The reaction Sn-O-H* + Sn(NMe2)4 → Sn-O-Sn(NMe2)3* + HNMe2 (next cycle's ligand exchange; following O-H* + SnCl4 → O-SnCl3* + HCl and then O-SnCl3* + H2O → O-SnCl2(OH)* + HCl and then O-SnCl2(OH)* + H2O → O-SnCl(OH)2* + HCl and then O-SnCl(OH)2* + H2O → O-Sn(OH)3* + HCl; the grafted Sn is bonded to one O and one OH of the surface) on α-cristobalite SiO2(101) with 4.9 single silanols per nm² (1.63 nm² cell) was studied in HSE06-D3(BJ)//r2SCAN+rVV10 (remark: r2SCAN+rVV10 missed its lab check on barriers; a barrierless path may exist; the starting surface has a lower form), where its reaction barrier with respect to the adsorbed initial state equals 0.24 eV, its TS energy relative to isolated reactants equals -1.59 eV, its transition-state energy relative to the adsorbed products equals 0.88 eV and its overall ΔE‡ including the desorption step (greatest rise from any state to any that follows it) equals 1.33 eV.

The ligand transfer F* + Zn(acac)2 → acac* + ZnF(acac), which hands acac to a top Zn atom (originally bonded to 4 F and 1 O) on fluorinated wurtzite ZnO(10-10), with 11.9 F per nm² (1.34 nm² cell) was studied in HSE06-D3(BJ)//r2SCAN+rVV10 (remark: r2SCAN+rVV10 missed its lab check on barriers; a higher saddle may lie on the way; a lower path may exist; crowded by its periodic images; the saddle may be that of another motion; the surface is metastable, as it has a lower form), where its energy barrier from the adsorbed state equals 0.79 eV, its transition state energy with respect to the separated reactants equals -0.71 eV and its ETS − E_products(ads) equals 0.93 eV.

The reaction O-H* + TiCl4 → O-TiCl3* + HCl (first ligand exchange) on chlorinated α-Al2O3(0001) carrying 5.1 terminal Cl and 5.1 μ-OH groups per nm² (cell area 1.37 nm²) was studied in rev-vdW-DF2//r2SCAN+rVV10 (remark: r2SCAN+rVV10 missed its lab check on barriers), where its reaction barrier with respect to the adsorbed initial state equals 1.93 eV, its TS energy relative to isolated reactants equals 1.69 eV, its reverse barrier from an intermediate equals 0.27 eV and its overall ΔE‡ including the desorption step (greatest rise from any state to any that follows it) equals 1.93 eV.

Within rev-vdW-DF2//r2SCAN+rVV10, the reaction I* + H* → HI(g) (recombinative desorption) at neighbouring atoms of two dimers in one row (Si-I and Ge-H) on otherwise clean silicon(001) with the 2×1 reconstruction (cell area 2.36 nm²) (remark: r2SCAN+rVV10 missed its lab check on barriers; a state with two lone dangling bonds may have a lower, spin-polarized form; no saddle was found) is found to have a barrier height ΔE‡ of 1.99 eV.

Within HSE06-D3(BJ)//r2SCAN+rVV10, the etch step (*N)2(*NH)TiF + HF(g) + H2O(g) → (*N)2TiF2···*NH2 + H2O(g) (HF adding across the Ti-N back bond (to *NH), with H2O as the proton's relay; Ti in place of the reacting Si atom) on β-Si3N4(0001) (NH2: 6.0 nm⁻², NH: 6.0 nm⁻²) (cell area 1.50 nm²) (remark: r2SCAN+rVV10 missed its lab check on barriers; a lower path may exist) is found to have an activation energy Ea with respect to the adsorbed reactant state of 1.07 eV.

The ligand transfer O* + GeF4 → O-GeF3* + F*, which hands F to a top Hf atom (originally bonded to 6 O) on bare monoclinic HfO2(-111) (1.31 nm² cell) was studied in r2SCAN+rVV10 (remark: not checked against measurements; a higher saddle may lie on the way; the saddle covers only a later part of the step), where its energy barrier from the adsorbed state equals 0.16 eV, its transition state energy with respect to the separated reactants equals -2.73 eV and its overall barrier (largest rise from any state to a later one) equals 0.16 eV.

Within RPBE//r2SCAN+rVV10, the reaction OH* + H2S → SH* + H2O (surface group's replacement) on hydroxylated cubic bixbyite In2O3(111) with 3.4 bridging OH groups per nm² (1.78 nm² supercell) (remark: not checked against measurements; a barrierless path may exist; the product isn't quite the equation's; the saddle may be that of another motion) is found to have a barrier height with respect to an intermediate of 0.18 eV, an ETS relative to separated reactants of 0.00 eV, a reverse barrier from an intermediate of 0.46 eV and an Ea,overall incl. desorption (largest energy increase from any state to a later one) of 0.18 eV.

Within r2SCAN+rVV10, the etch step CH3F(g) → CH3 (on 3 Re) + F (on 3 Re) (CH3F breaking its C-F bond) on bare rhenium (0001) facet (1.05 nm² supercell) (remark: not checked against measurements) is found to have an energy barrier from the adsorbed state of 1.20 eV, a transition state energy with respect to the separated reactants of 0.78 eV, an activation barrier in the reverse direction of 2.94 eV and an overall barrier (largest rise from any state to a later one) of 1.20 eV.

The ligand transfer F* + AlCl(CH3)2 → Cl* + AlF(CH3)2, which hands Cl to the added Zr atom (originally bonded to 6 F) on β-ZrF4(100) carrying one extra ZrF4 formula unit (1.54 nm² supercell) was studied in ωB97M-V//r2SCAN+rVV10 (remark: r2SCAN+rVV10 missed its lab check on barriers; a higher saddle may lie on the way; a lower path may exist; the saddle may be that of another motion), where its energy barrier from the adsorbed state equals 0.43 eV, its transition state energy with respect to the separated reactants equals -1.16 eV, its ETS − E_products(ads) equals 0.68 eV and its Ea,overall (largest rise from any state to a later one, incl. desorption) equals 2.02 eV.

The ligand transfer F* + NbCl5 → Cl* + NbFCl4, which hands Cl to a top Li atom (originally bonded to 5 F) on LiF(100) (1.18 nm² cell) was studied in r2SCAN+rVV10 (remark: this method missed its lab check on barriers; a higher saddle may lie on the way; a lower path may exist), where its energy barrier from the adsorbed state equals 0.82 eV, its transition state energy with respect to the separated reactants equals -0.44 eV, its ETS − E_products(ads) equals 0.57 eV and its Ea,overall (largest rise from any state to a later one, incl. desorption) equals 1.31 eV.

The reaction GeH3CH3(g) → GeH2CH3* + H* (dissociative adsorption; GeH2CH3 goes to the Si rest atom and H to the Si adatom) at an adatom and the nearest rest atom (bare Si and bare Si) on adatom-reconstructed clean Si(111)-2×2 (1.54 nm² supercell) was studied in rev-vdW-DF2//r2SCAN+rVV10 (remark: r2SCAN+rVV10 missed its lab check on barriers), where its energy barrier measured from the adsorbed state equals 0.75 eV, its ETS relative to separated reactants equals 0.40 eV, its ΔE‡_rev equals 2.31 eV and its overall energy barrier (largest rise from any state to a later one) equals 0.75 eV.

Within RPBE//r2SCAN+rVV10, the reaction PH3(g) → PH2* + H* (dissociative adsorption) at two bonded surface atoms (bare C and bare C) on otherwise H-covered diamond(110) (1.07 nm² cell) (remark: r2SCAN+rVV10 missed its lab check on barriers) is found to have an energy barrier measured from the adsorbed state of 0.41 eV, an ETS relative to separated reactants of 0.50 eV, a ΔE‡_rev of 1.97 eV and an overall energy barrier (largest rise from any state to a later one) of 0.50 eV.

Within HSE06-D3(BJ)//r2SCAN+rVV10, the reaction CCl4(g) → CCl3* + Cl* (dissociative adsorption; CCl3 goes to the As atom and Cl to the In atom) at a threefold atom at the trench's edge and the dimer atom that it bears (bare In and bare As) on clean InAs(001)-β2(2×4) (2.96 nm² cell) (remark: r2SCAN+rVV10 missed its lab check on barriers; its electronic state is in doubt) is found to have an energy barrier measured from the adsorbed state of 0.78 eV, an ETS relative to separated reactants of 0.14 eV, a ΔE‡_rev of 2.49 eV and an overall energy barrier (largest rise from any state to a later one) of 0.78 eV.

Within HSE06-D3(BJ)//r2SCAN+rVV10, the ligand transfer F* + SOCl2 → Cl* + SOFCl, which hands Cl to a top Sc atom (originally bonded to 5 F) on ScF3(100) at its fivefold site (1.62 nm² cell) (remark: r2SCAN+rVV10 missed its lab check on barriers; a lower path may exist) is found to have an energy barrier from the adsorbed state of 1.05 eV, a transition state energy with respect to the separated reactants of -0.14 eV, an ETS − E_products(ads) of 0.43 eV and an Ea,overall (largest rise from any state to a later one, incl. desorption) of 1.22 eV.

Within r2SCAN+rVV10, the etch step O2(g) → O (on 1 Mo and 1 S) + O (on 3 Mo) (O2 breaking its O-O bond) on defective monolayer MoS2 (one top-layer V_S per 16 top S sites) (cell area 1.40 nm²) (remark: not checked against measurements; a lower path may exist; a spin crossing wasn't calculated) is found to have an activation energy Ea with respect to the adsorbed reactant state of 1.05 eV, a TS energy relative to isolated reactants of -1.18 eV and a backward activation energy Ea,b of 2.72 eV.

The ligand transfer Cl* + HI → I* + HCl, which hands I to a top La atom (originally bonded to 8 Cl) on (10-10)-oriented LaCl3 surface (1.96 nm² supercell) was studied in RPBE//r2SCAN+rVV10 (remark: r2SCAN+rVV10 missed its lab check on barriers; a lower path may exist; the saddle covers only part of the step; the saddle may be that of another motion), where its energy barrier from the adsorbed state equals 0.54 eV, its transition state energy with respect to the separated reactants equals 0.59 eV, its ETS − E_products(ads) equals 0.20 eV and its Ea,overall (largest rise from any state to a later one, incl. desorption) equals 0.59 eV.